Simulation summary

[DFT-PBEsol] AgPdYCa (F-43m, cubic): electrical resistivity at 300 K = 11 μΩ-cm
[DFT-PBEsol] GaAuTi4C2 (P-6m2, hexagonal): electrical resistivity at 300 K = 43 μΩ-cm
[DFT-PBEsol] SnPt2La (R-3m, rhombohedral), in the LaPt2Ga lattice: electrical resistivity at 300 K = 21 μΩ-cm
[DFT-PBEsol] RhPt2 (P-3m1, trigonal): electrical resistivity at 300 K = 9 μΩ-cm
[DFT-PBEsol] Ni3RuSi8 (Pm-3m, cubic), biaxial ε_∥ = +0.8%, (001) plane: electrical resistivity at 300 K = 13 μΩ-cm
[DFT-PBEsol] Nb4TaMo (P-3m1): electrical resistivity at 300 K = 17 μΩ-cm
[DFT-r2SCAN] Ti2GaN (P63/mmc): electrical resistivity at 300 K = 22 μΩ-cm
[DFT-PBEsol] Ga2TeSe (R-3m, rhombohedral): electrical resistivity at 300 K = 19 μΩ-cm
[DFT-r2SCAN] RhCaGeSi2 (I4mm, tetragonal), in the SrRhGeSi2 lattice: electrical resistivity at 300 K = 46 μΩ-cm
[DFT-PBEsol] TiMoN2 (P-6): electrical resistivity at 300 K = 30 μΩ-cm
[DFT-r2SCAN] Al5CuTi2 (Cmmm, orthorhombic): electrical resistivity at 300 K = 9 μΩ-cm
[DFT-r2SCAN] Ir5Ni (P-6m2, hexagonal), in the NiCu5 lattice: electrical resistivity at 300 K = 6 μΩ-cm
[DFT-PBEsol] Nb5As2P3 (P-6m2) (remark: doubtful): electrical resistivity at 300 K = 24 μΩ-cm
[DFT-PBEsol] Au2Ag2In (C2/m): electrical resistivity at 300 K = 6 μΩ-cm
[DFT-r2SCAN] Al7Mo (P2/m, monoclinic): electrical resistivity at 300 K = 24 μΩ-cm
[DFT-r2SCAN] CuNiSb (P4/nmm), on the lattice of RhNiSb: electrical resistivity at 300 K = 18 μΩ-cm
[DFT-r2SCAN] Ru7Pt (P-6m2): electrical resistivity at 300 K = 11 μΩ-cm
[DFT-PBEsol] ZnCdHf (P4/nmm, tetragonal), in the HfAgZn lattice: electrical resistivity at 300 K = 43 μΩ-cm
[DFT-PBEsol] SnLa3 (I4/mmm, tetragonal): electrical resistivity at 300 K = 72 μΩ-cm
[DFT-PBEsol] AlCuBa2 (R3m, rhombohedral): electrical resistivity at 300 K = 69 μΩ-cm
[DFT-r2SCAN] W3V2Ta2 (R-3m, rhombohedral): electrical resistivity at 300 K = 12 μΩ-cm
[DFT-r2SCAN] Mo2TiB4 (Immm, orthorhombic): electrical resistivity at 300 K = 13 μΩ-cm
[DFT-r2SCAN] MoZr2Si6 (C222, orthorhombic): electrical resistivity at 300 K = 22 μΩ-cm
[DFT-PBEsol] VNb2WC4 (Pmm2, orthorhombic): electrical resistivity at 300 K = 64 μΩ-cm
[DFT-PBEsol] AgYLaSr (P4mm, tetragonal), in the CaLaYAg lattice: electrical resistivity at 300 K = 63 μΩ-cm
[DFT-r2SCAN] InZnMg (P-62m, hexagonal), in the MgZnAl lattice: electrical resistivity at 300 K = 9 μΩ-cm
[DFT-r2SCAN] CuAg2 (I4/mmm, tetragonal): electrical resistivity at 300 K = 2 μΩ-cm
[DFT-r2SCAN] LuCaS2 (R-3m, rhombohedral): electrical resistivity at 300 K = 19 μΩ-cm
[DFT-PBEsol] Hf2TiAl (P4/mmm): electrical resistivity at 300 K = 39 μΩ-cm
[DFT-PBEsol] NiRhW2 (Pmm2, orthorhombic): electrical resistivity at 300 K = 13 μΩ-cm
[DFT-r2SCAN] Ba-I, biaxial ε_∥ = +1.5%, (001) plane: electrical resistivity at 300 K = 25 μΩ-cm; vs experimental value: unstrained Ba (Im-3m): resistivity 36 μΩ cm (293 K, electrical conductivity)
[DFT-PBEsol] ZnLiHf (P-6m2, hexagonal): electrical resistivity at 300 K = 57 μΩ-cm